Compound & Space group & System & Functional & Remark & Result & observed \\
\hline
monoclinic InAlP2 & Pm & Mg(In) (site 3 of 3), 1 out of 6 & r²SCAN & - & lattice constant a 7.028 Å; lattice constant b 3.949 Å; lattice constant c 9.871 Å; mean distance from the doped site to its 4 nearest neighbours 2.509 Å; change in volume per atom -0.515 % & - \\
orthorhombic Rb4ICl7 & Amm2 & - & MACE-MPA-0 (machine-learned potential) & - & volume 39.5 Å³ per atom & - \\
ScSe2 & C2/m & (001) surface, 10.4 Å film & LDA & - & ionization energy 5.33 eV & - \\
tetragonal TiTa2NbC4 & P4/mmm & neutral Nb(Ta), 32-atom cell, μi = μi(pure element) & PET-MAD-S 1.6 (machine-learned potential) & - & formation energy 0.10 eV & - \\
tetragonal Y2Pt2Sn & P4/mbm & - & PET-OMAD-S (machine-learned potential) & - & elastic constant C44 48.24 GPa; Poisson's ratio (Hill average) 0.336; longitudinal speed of sound in a polycrystal 3.819 km/s; transverse speed of sound in a polycrystal 1.897 km/s; elastic Debye temperature 228.5 K & - \\
monoclinic Y2Fe2CSn2(010) slab & C2/m & slab thickness = 10.1 Å & HSE & doubtful & work function 4.11 eV & - \\
tetragonal FeZrAs2 & P4/nmm & - & LAK & - & density of states within about 0.4 eV of the Fermi level 0.451 states/eV per atom & - \\
monoclinic CdZn6S7 & C2 & Sb(Zn) (site 3 of 3), 1 out of 12 & vdW-DF-cx & doubtful & theoretical widest gap near the Fermi level 0.879 eV; theoretical gap between filled and empty levels 0.000 eV & - \\
hexagonal Ce2Fe12P7 & P-6 & As(P) (site 1 of 3), 1 out of 14 & LDA & doubtful: it includes the strain energy of another functional's geometry & substitution energy 1.68 eV & - \\
In3Te4 & R-3m & Sr substituting for In (site 1 of 2), 1 in 12 & r2SCAN+D3(BJ) & - & density of states within about 0.4 eV of the Fermi level 0.201 states/eV per atom & - \\
monoclinic TaTiCo4Al10 & C2/m & - & EAM (force field) & - & bulk modulus 111 GPa & - \\
NaTaN2 & I-42d & (110) surface, 11.3 Å film & HSE & - & mean distance to the nearest neighbour 2.030 Å; distance between the film's outermost nuclei 9.824 Å; shortest distance between two atoms 1.782 Å & - \\
tetragonal Mg5IrPd4 & P4/mmm & - & PET-OMAD-S (machine-learned potential) & - & elastic constant C44 67.56 GPa; Poisson's ratio (Hill average) 0.356 & - \\
rhombohedral GaAl3As4 & R3m & -2% in-plane biaxial strain, (0001)-oriented (pseudocubic {111}) & HSE06@PBE & - & theoretical widest gap near the Fermi level 1.843 eV; theoretical gap between filled and empty levels 1.843 eV & unstrained Ga0.25Al0.75As (alloy, F-43m): band gap 2.0 eV (300 K, indirect, Schottky barrier photoresponse) \\
hexagonal Au7Cu2(10-10) slab & P-62m & slab thickness = 13.3 Å & r2SCAN+D3(BJ) & - & surface energy 1.53 J/m² & - \\
tetragonal Ba2AuO4(001) slab & I4/mmm & slab thickness = 6.4 Å & r²SCAN & - & density of states within about 0.2 eV of the Fermi level 0.093 states/eV per atom & - \\
monoclinic VIrO5 & C2/c & neutral Vac(Ir), 28-atom cell, μi = μi(pure element) & r2SCAN+D3(BJ) & - & formation energy 6.37 eV & - \\
tetragonal Al2PSb(110) slab & I-42d & slab thickness = 4.1 Å & HSE12 & doubtful: it includes the strain energy of another functional's geometry & surface energy 0.62 J/m² & - \\
6H-BaFeO3 & P6_3/mmc & - & BEEF-vdW & - & density of states within about 0.4 eV of the Fermi level 0.255 states/eV per atom; spin polarisation near the Fermi level -67.87 %; largest spin moment on one atom 3.506 μB & - \\
rhombohedral AuCoO2 & R-3m & neutral V(O), 28-atom simulation cell & TASK & - & theoretical widest gap near the Fermi level 0.697 eV; theoretical gap between filled and empty levels 0.697 eV & - \\
rhombohedral Ir4Ni & R-3m & - & GGA-PBEsol & - & density of states within about 0.2 eV of the Fermi level 1.207 states/eV per atom & - \\
tetragonal Rh4Zn2SnSi & P4/mmm & neutral C(i), 32-atom simulation cell & HSE & - & density of states within about 0.4 eV of the Fermi level 0.217 states/eV per atom & - \\
monoclinic Cd4AlZn7S12 & Cm & dopants on nearby sites & HSE & doubtful: it includes the strain energy of another functional's geometry & interaction energy of the pair (negative for attraction) 0.344 eV & - \\
orthorhombic Ca2TiPt3Si4 & C222 & Co(Pt) (4-fold site), 1 out of 9 & HSE & - & density of states within about 0.4 eV of the Fermi level 0.406 states/eV per atom & - \\